Calculated properties

B1 MgO, Au_Mg defect, total magnetic moment 0 μB for q = +3 and 1 μB for q = +2; DD-r²SCAN (remark: such values missed their lab check); vertical emission energy for recombination of a conduction band electron with the defect in charge state +3: 5.25 eV; vertical excitation energy from the VBM to the defect level, initial charge state +3: 3.37 eV
single W adatom on Al(111) with Mg in a quarter of its top layer; PBEsol (remark: not checked against measurements; the adatom is metastable, as it's lower once it enters or rearranges the surface; functionals disagree on its spin; the added element's arrangement is assumed); lowest-barrier direction's hop activation energy: 0.555 eV; Ea (exchange mechanism, adatom with surface atom): 0.211 eV
a single Ru adatom at a B step (with a triangular microfacet), with Ti in every third site of its edge, of Ru(0001); transition-state theory on r²SCAN+rVV10 with PBEsol's prefactor (remark: this method missed its lab check on barriers; the adatom is metastable, as it's lower once it enters or rearranges the surface; functionals disagree on its spin; the slab's magnetism may be an artefact; the added element's arrangement is assumed; the prefactor is assumed, and may be tenfold off); step-edge exchange rate per path for adatom descent at 100 °C: 1.8e+09 s⁻¹
amorphous gallium-zinc oxide (1:1 Ga:Zn), O atom (neighbours Ga at 1.80 Å (which has 4 O), Zn at 1.93 Å (4 O), Zn at 1.93 Å (4 O); 3.3 Å from the defect) at an O vacancy holding one H (charge -1; as H on metal; the missing O was bonded to 2 Ga and 1 Zn; nearest metals Ga at 1.9 Å, Zn at 2.1 Å, Ga at 2.6 Å, Zn at 3.0 Å and Zn at 3.1 Å); LAK on r²SCAN geometries (remark: such values missed their lab check; a learned potential made the glass; metals trap two of the electrons); NQCC C_Q for ¹⁷O: -4.85 MHz; EFG asymmetry parameter η: 0.62